* CsHg2TlTeSe3 (space group P1): CAM-B3LYP (remark: doubtful: it includes the strain energy of another functional's geometry) ΔH_mix relative to CsHg2TlTe4 (I222) and CsHg2TlSe4 (I222) 4.376 meV/atom